First-principles data

formula	space group	case	functional	remark	electronic density of states near the Fermi level (within about 0.2 eV) [states/eV per atom]
AgCuSnSe3	Cm, no. 8	-1.5% uniaxial strain along [100]	DFT (PBEsol)	doubtful	0.095